Simulation summary

With r2SCAN meta-GGA, we obtain for the (010) surface of Ni3Cu2Ga [Cmmm] (10.9 Å film) a mean density of states in a window of roughly ±0.2 eV centred on E_F of 0.582 states/eV per atom.

With r2SCAN meta-GGA, we obtain for MnFeAs [P-62m] a mean density of states in a window of roughly ±0.2 eV centred on E_F of 0.367 states/eV per atom, a spin polarisation of the electronic states near the Fermi level of 39.60 % and a largest on-site spin moment of 3.505 μ_B. As measured, MnFeAs (tetragonal, P4/nmm) has an ordered moment of 3.6 μB (for Mn, 290 K).

With vdW-DF2, we obtain for the (1 1 0) face of Sc4PS4 [No. 87] (17.3 Å thick film) a mean density of states in a window of roughly ±0.2 eV centred on E_F of 0.350 states/eV per atom.

Calculations on the (11-20) surface of La3BiS2 [P-3m1] (8.6 Å film) with r2SCAN+SOC yield a mean density of states in a window of roughly ±0.2 eV centred on E_F of 0.612 states/eV per atom.

Calculations on UHg2 intermetallic [No. 191] with DFT (PBEsol) yield a mean density of states in a window of roughly ±0.2 eV centred on E_F of 1.428 states/eV per atom, a Fermi velocity averaged over the Fermi surface of 1.939 10⁵ m/s, a spin polarisation of the electronic states near the Fermi level of 64.16 % and a largest on-site spin moment of 2.598 μ_B.

With optB88-vdW, we obtain for the (110) surface of Ta3WMo2 [P4/mmm] (9.0 Å film) a mean density of states in a window of roughly ±0.2 eV centred on E_F of 0.859 states/eV per atom.

Calculations on the (10-10) face of La4AuAg2Ga intermetallic [No. 166] (7.6 Å thick film) with HSE06 hybrid DFT yield a mean density of states in a window of roughly ±0.2 eV centred on E_F of 0.760 states/eV per atom.

Calculations on the (1 0 0) face of calcium iridium nickel phosphide (CaIrNiP2) [No. 119] (7.9 Å thick film) with r2SCAN+rVV10 yield a mean density of states in a window of roughly ±0.2 eV centred on E_F of 0.403 states/eV per atom.

Calculations on Zr3S3Se2Te [No. 8] with rev-vdW-DF2 yield a mean density of states in a window of roughly ±0.2 eV centred on E_F of 0.155 states/eV per atom.

With vdW-DF3-opt1, we obtain for Ti3WCo2 [P4/mmm] a mean density of states in a window of roughly ±0.2 eV centred on E_F of 0.892 states/eV per atom.

With r2SCAN meta-GGA, we obtain for the (1 1 0) face of MgZrPdAg intermetallic [No. 216] (13.9 Å thick film) a mean density of states in a window of roughly ±0.2 eV centred on E_F of 0.600 states/eV per atom.

With vdW-DF-cx, we obtain for a sheet of TaMo2S6 [Cm] (1 layer) a mean density of states in a window of roughly ±0.2 eV centred on E_F of 0.308 states/eV per atom.

Calculations on the (1 1 0) face of FeCo5Ga4 intermetallic [No. 123] (4.0 Å thick film) with DFT (PBEsol) yield a mean density of states in a window of roughly ±0.2 eV centred on E_F of 1.369 states/eV per atom, a spin polarisation of the electronic states near the Fermi level of -60.62 % and a largest on-site spin moment of 2.729 μ_B.

With r2SCAN meta-GGA, we obtain for a (100) surface slab of hafnium tungsten silicide (HfWSi) (with a thickness of about 10 Å) a mean density of states in a window of roughly ±0.2 eV centred on E_F of 0.554 states/eV per atom.

Calculations on the (11-20) surface of IrCu3 [R-3m] (3.9 Å film) with r2SCAN+SOC (remark: doubtful) yield a mean density of states in a window of roughly ±0.2 eV centred on E_F of 0.790 states/eV per atom.

With HLE17, we obtain for a (110) surface slab of SnAu intermetallic (~15 Å thick, outermost Sn replaced by Bi) a mean density of states in a window of roughly ±0.2 eV centred on E_F of 0.389 states/eV per atom.